Compound & Case & Functional & Remark & Electron barrier change ΔΦ_n upon polarization switching (away from the electrode minus toward it) [eV] \\
\hline
RuAl/Hf₀.₅Zr₀.₅O₂/RuAl capacitor (polar Pca2_1 (001) film, (110) electrodes, short-circuited) & 8 cation planes thick, ordered alloy, CsCl-type RuAl strained to fit the film, abrupt single-domain model, polarization counted from cubic fluorite, with 1/2 O added and 1/2 H added for each outermost cation at its top interface, at the bottom electrode & TASK on r2SCAN+rVV10 geometries & the same calculation in r2SCAN+rVV10 missed its lab check; includes any change in the interface's bonding & -0.09 \\
a shorted capacitor of polar (Pca21) Hf0.5Zr0.5O2 (001) between Mo(110) electrodes & 8 cation planes thick, ordered alloy, bcc Mo strained to fit the film, abrupt single-domain model, polarization counted from cubic fluorite, with Ru in place of the metal of the electrode's first plane at its top interface, at the bottom electrode & LDA on r2SCAN+rVV10 geometries & the same calculation in r2SCAN+rVV10 missed its lab check; an electrode reconstructed; includes any change in the interface's bonding & 0.20 \\
MFM capacitor at 0 V (ferroelectric: tetragonal P4mm PbZr₀.₅Ti₀.₅O₃ (001), both electrodes: Pt (001)) & 16 cation planes thick, ending in (Zr,Ti)O2 below and PbO above, ordered alloy, fcc Pt strained to fit the film, abrupt single-domain model, at the bottom electrode & PBEsol with a finer k-mesh on r2SCAN+rVV10 geometries & the same calculation in r2SCAN+rVV10 missed its lab check; includes any change in the interface's bonding & 0.56 \\
a shorted capacitor of tetragonal (P4mm) PbZr0.5Ti0.5O3 (001) between Ag(001) electrodes & 16 cation planes thick, ending in (Zr,Ti)O2 below and PbO above, ordered alloy, fcc Ag strained to fit the film, single domain, at the top electrode & LDA on r2SCAN+rVV10 geometries & the same calculation in r2SCAN+rVV10 missed its lab check; sensitive to the k-mesh; an interface reacted; a band edge may be pinned at the Fermi level; includes any change in the interface's bonding & 0.33 \\
Pt(111)/wz-Al₀.₆₇Sc₀.₃₃N(0001)/Pt(111) heterostructure under short-circuit conditions & 8 cation planes thick, ordered alloy with zigzag chains of the rarer cation, fcc Pt strained to fit the film, abrupt single-domain model, with Mo in place of the metal of the electrode's first plane at its top interface, at the top electrode & PBEsol with a finer k-mesh on r2SCAN+rVV10 geometries & the same calculation in r2SCAN+rVV10 missed its lab check; an electrode reconstructed; includes any change in the interface's bonding & -0.62 \\